First-principles data

Task: estimate the r²SCAN result for Ra₂YbBiO₆ (Fm-3m).
Answer: conduction-band effective mass 6.20 m_0